DFT results

Within r2SCAN, NaPuCO5 (P63/mmc) is found to have an elastic stiffness coefficient c44 of 12.05 GPa, a maximum local spin moment of 2.415 Bohr magnetons, an isotropic Poisson ratio (VRH) of 0.275, a speed of sound (longitudinal, polycrystalline) of 3.778 km s⁻¹, a transverse elastic wave velocity in the polycrystal of 2.106 km s⁻¹ and a θ_D from the mean sound velocity of 298.9 K.

Within r2SCAN, Co2AgCuAl6 (P3m1) (at p = 6 GPa) is found to have a mean density of states in a window of roughly ±0.2 eV centred on E_F of 0.333 states/eV per atom.